DFT results

According to DFT-HSE06, a sheet of Bi2O2BrI (remark: doubtful) has an ionization potential of 7.05 eV.
At the DFT-PBEsol level, a neutral Ga-on-Ag antisite in CaAg3Ga2 (space group P6/mmm) (36-atom cell, from the pure elements) shows a formation energy of -0.05 eV.